Calculated properties

## WC (tungsten carbide) in P-6m2, F bound to the W vacancy, fluorine with 2 W and 6 C in its coordination shell
r²SCAN results
energy quantum of the softest of the three localised fluorine vibrations with the host held fixed: 46 meV
second-lowest of the three local vibrational mode energies of F (host atoms fixed): 56 meV
energy of the highest of the three local vibrational modes of F in a frozen host lattice: 78 meV

## Hf (hafnium) in P6_3/mmc, F bound to a monovacancy, F adjacent to 3 Hf
r²SCAN results
energy quantum of the softest of the three localised fluorine vibrations with the host held fixed: 18 meV
second-lowest of the three local vibrational mode energies of F (host atoms fixed): 39 meV
energy of the highest of the three local vibrational modes of F in a frozen host lattice: 46 meV